crystal, case, functional, remark, nuclear quadrupole coupling constant C_Q of ¹⁷O [MHz]
amorphous InGaZnO4 (cooled at 3 K/ps), "O atom (bonded to 2 In and 1 Ga at 1.85 to 2.16 Å), defect-free, quenched sample 2", LAK on r2SCAN geometries, such values missed their lab check; a learned potential made the glass, -3.61